Calculated properties

We ran PBEsol on the band of the O-H stretch of weakly hydrogen-bonded OH bonded to Si (the lower in wavenumber of 2 such; 2 modes per cell) at the reacting site before the step O-H* + SiMe2(NMe2)2 → O-SiMe(NMe2)2* + CH4 on Q³ α-cristobalite SiO2(101) surface (4.9 SiOH nm⁻²) (cell covering 1.6 square nanometres) (remark: not checked against measurements; rough, from few k-points) and found that its infrared intensity (per cell, summed over both in-plane directions) is 1100 km/mol.